DFT results

Crystal, Symmetry, System, Functional, Surface energy σ [J/m²]
Al₄GdCa, F4̄3m, (100)-oriented surface, DFT-r2SCAN, 1.2